formula; symmetry; theory; calculated band gap [eV]
Hg2In3AlSn2P8; P-4; r2SCAN+rVV10; 0.89